Simulation summary

r2SCAN meta-GGA gives SrAu2ZnGa in I-4m2 an average DOS within approximately ±0.2 eV of the Fermi level of 0.436 states/eV per atom, a direction-averaged Drude plasma frequency of 5.589 eV, an ab-plane unscreened plasma frequency of 6.247 eV, an intraband plasma frequency ω_p (E ∥ c) of 3.959 eV, an orientation-averaged ρλ product of 12.98 10⁻¹⁶ Ω m² and a ρ_0λ within the basal plane of 10.14 10⁻¹⁶ Ω m².

rev-vdW-DF2 gives Ba2RuAlO6 in Fm-3m (+4.5% shear strain between [110] and [001]) (remark: not the ground state) an average DOS within approximately ±0.2 eV of the Fermi level of 0.249 states/eV per atom, a DOS spin polarization near E_F of 45.00 % and a largest local magnetic moment (spin contribution) of 1.707 μ_B.

DFT-LDA predicts that Hf3Si2 in P4/mbm (-3% biaxial strain in the (110) plane) has an average DOS within approximately ±0.2 eV of the Fermi level of 0.683 states/eV per atom.

SCAN predicts that BaLaAu2As2 in P-3m1 (on the lattice of BaLaNi2As2) has an average DOS within approximately ±0.2 eV of the Fermi level of 0.297 states/eV per atom.

PBEsol+SOC gives TaTiW2 in Fm-3m an average DOS within approximately ±0.2 eV of the Fermi level of 1.219 states/eV per atom and a mean magnitude of the group velocity on the Fermi surface of 4.945 10⁵ m/s.

r²SCAN+rVV10 predicts that Hf5Si in R32 has an average DOS within approximately ±0.2 eV of the Fermi level of 0.580 states/eV per atom.

r²SCAN+SOC predicts that In3Sn2 in P-3m1 has an average DOS within approximately ±0.2 eV of the Fermi level of 0.459 states/eV per atom.

r2SCAN meta-GGA predicts that NbCoGa2 in P4/mmm (-1% uniaxial strain along [100]) has an average DOS within approximately ±0.2 eV of the Fermi level of 0.398 states/eV per atom, a mean magnitude of the group velocity on the Fermi surface of 5.000 10⁵ m/s, a DOS spin polarization near E_F of -1.27 %, a largest local magnetic moment (spin contribution) of 0.796 μ_B, a strain energy E_s of 0.838 meV per atom and a uniaxial stress σ (positive in tension) of -1.958 GPa.

DFT (PBEsol) gives Cu2In in C2/c (+2.4% biaxial strain in the (010) plane, other dimensions held) an average DOS within approximately ±0.2 eV of the Fermi level of 0.290 states/eV per atom, a strain energy E_s of 12.79 meV per atom and an average in-plane stress (σ_xx + σ_yy)/2 (tensile > 0) of 5.361 GPa.

DFT-LDA gives Hf3S5Te in P3m1 an average DOS within approximately ±0.2 eV of the Fermi level of 0.199 states/eV per atom.

r2SCAN meta-GGA predicts that HP-LaPdSn (+4.5% uniaxial strain along [11-20], other dimensions held) has an average DOS within approximately ±0.2 eV of the Fermi level of 0.284 states/eV per atom, a strain energy E_s of 18.14 meV per atom and a uniaxial stress σ (positive in tension) of 5.111 GPa.

DFT (PBEsol) predicts that AlB2-type tantalum diboride in P6/mmm has an average DOS within approximately ±0.2 eV of the Fermi level of 0.336 states/eV per atom and a mean magnitude of the group velocity on the Fermi surface of 8.819 10⁵ m/s.

OFR2 predicts that Mo2Cr3Fe in R-3m has an average DOS within approximately ±0.2 eV of the Fermi level of 1.407 states/eV per atom.

OFR2 gives Ti4RhPd in P4/mmm an average DOS within approximately ±0.2 eV of the Fermi level of 0.654 states/eV per atom.

GAM predicts that Mn3Co in Pm-3m (remark: doubtful: a missing or small moment may come from starting with too little spin, or none) has an average DOS within approximately ±0.2 eV of the Fermi level of 1.518 states/eV per atom.

BEEF-vdW gives YZn3Al2 in P6/mmm an average DOS within approximately ±0.2 eV of the Fermi level of 0.539 states/eV per atom.